amorphous SiO2 with 4.1 OH per nm², full inhibitor layer of 1,2-ethanedithiol (bound by ethanedithiol → C2H5S2* + H*, opening a bond of the surface), 1.45 nm² cell, 3.4 molecules per nm²
functional: optB88-vdW//r2SCAN+rVV10
remark: r2SCAN+rVV10 missed its lab check on layers' densities and losses; one patch of a glass that a learned potential made; sensitive to the site; the slab has a lower form; this layer may not form
average reaction energy per molecule: -0.59 eV
reaction energy for refilling the vacancy left by the most weakly bound molecule: -0.51 eV

amorphous Al2O3 with 7.2 OH per nm², full inhibitor layer of trichloro(propyl)silane (bound by Si(nPr)Cl3 + H* → SiC3H7Cl2* + HCl), 1.11 nm² cell, 2.7 molecules per nm²
functional: rev-vdW-DF2//r2SCAN+rVV10
remark: r2SCAN+rVV10 missed its lab check on layers' densities and losses; one patch of a glass that a learned potential made; the slab has a lower form
average reaction energy per molecule: -0.84 eV
reaction energy for refilling the vacancy left by the most weakly bound molecule: -0.77 eV

clean Cu(111), full inhibitor layer of ethanethiol (bound by EtSH → C2H5S* + ½ H2), 1.48 nm² cell, 6.1 molecules per nm²
functional: rev-vdW-DF2//r2SCAN+rVV10
remark: r2SCAN+rVV10 missed its lab check on layers' densities and losses
average reaction energy per molecule: -1.13 eV
reaction energy for refilling the vacancy left by the most weakly bound molecule: -1.22 eV

a-HfO₂ slab with 6.7 surface OH per nm², full inhibitor layer of methanethiol (bound by MeSH + OH* → CH3S* + H2O), 1.19 nm² cell, 3.3 molecules per nm²
functional: r2SCAN+rVV10
remark: this method missed its lab check on layers' densities and losses; one patch of a glass that a learned potential made
average reaction energy per molecule: 0.10 eV
reaction energy for refilling the vacancy left by the most weakly bound molecule: 0.30 eV